{"compound": "indium antimonate", "space_group": "I4_1/amd, tetragonal", "system": "fixed InPO4 cell", "method": "MS2", "computed energy band gap [eV]": 2.2}
{"compound": "CuSbTe", "space_group": "Pmn2_1, orthorhombic", "system": "fixed NiSbTe cell", "method": "AM05", "computed energy band gap [eV]": 0.0}
{"compound": "B2PAs", "space_group": "I-42d, tetragonal", "system": "-3% axial strain in the [110] direction", "method": "r2SCAN+D3(BJ)", "average volume per atom [Å³ per atom]": 12}
{"compound": "Ta2W2Ru", "space_group": "I4/mmm, tetragonal", "method": "r2SCAN", "average volume per atom [Å³ per atom]": 16}
{"compound": "YLu2F3Br6", "space_group": "C2/m, monoclinic", "method": "rVV10", "remark": "without LO-TO splitting", "highest optical phonon frequency at Γ [cm⁻¹]": 508}
{"compound": "osmium tetroxide", "space_group": "I-42m, tetragonal", "system": "external pressure of 8 GPa", "expt.": "OsO4 (C2/c) at ambient pressure: density 5.1 g/cm³", "method": "HSE06+D3", "unit-cell edge length a [Å]": 4.068, "unit-cell parameter c [Å]": 7.658, "volumetric mass density [g/cm³]": 6.662, "ΔV/V0 [%]": -28.51}
{"compound": "FeGa2Se4", "space_group": "I-42m, tetragonal", "method": "PBEsol", "average volume per atom [Å³ per atom]": 23}
{"compound": "potassium hexafluorostannate", "space_group": "P-31m, trigonal", "method": "r2SCAN+D3(BJ)-ATM", "formation energy [eV per atom]": -3.0}